PBE run on Fe4Ni (I4/m), (110) surface, 13.5 Å film finished: total magnetic moment per atom = 2.31 Bohr magnetons per atom
PBEsol run on Mn1 Ni2 P2 Sc1 (Pmc2₁) finished: total magnetic moment per atom = 0.57 Bohr magnetons per atom
PBEsol run on (112̄0) Gd1 Rb1 S2 surface (R3̄m), thickness t = 4.1 Å finished: total magnetic moment per atom = 1.75 Bohr magnetons per atom
r2SCAN run on FePtNi2 (Pmmm), (110) surface, 6.3 Å film finished: total magnetic moment per atom = 1.24 Bohr magnetons per atom
PBEsol run on (110) Al1 Co1 Cu1 surface (F4̄3m), thickness t = 9.7 Å (remark: doubtful: the run may have ended in a false, metastable or unconverged electronic or spin state) finished: total magnetic moment per atom = 0.13 Bohr magnetons per atom
PBE+U run on (100) F4 Fe1 Mg1 surface (Cmmm), thickness t = 10.0 Å finished: total magnetic moment per atom = 0.67 Bohr magnetons per atom
HSEsol run on S4 Sn1 V1, sheet finished: total magnetic moment per atom = 0.15 Bohr magnetons per atom
PBE run on L12 Ni₃Fe finished: total magnetic moment per atom = 1.20 Bohr magnetons per atom; vs measured: saturation moment per atom = 1.22 μB (single crystal, 300 K, atomically ordered, volume magnetization)